First-principles data

Compound; Case; Functional; Remark; Log10 of the defect's diffusivity in cm²/s (at 100 °C, Fermi level at the conduction band minimum, with trapping at charge 0); Log10 of the defect's diffusivity in cm²/s (at 200 °C, Fermi level at the conduction band minimum, with trapping at charge 0); Log10 of the defect's diffusivity in cm²/s (at 300 °C, Fermi level at the conduction band minimum, with trapping at charge 0); Log10 of the defect's diffusivity in cm²/s (at 400 °C, Fermi level at the conduction band minimum, with trapping at charge 0)
oxygen vacancy (V_O) in amorphous gallium zinc oxide with Ga:Zn = 1:5; realization no. 3 of the 150-atom cell; DD-PBE0 + transition-state theory with r2SCAN prefactors; "a learned potential made the glass; not checked against measurements"; -45.0; -35.9; -30.0; -25.8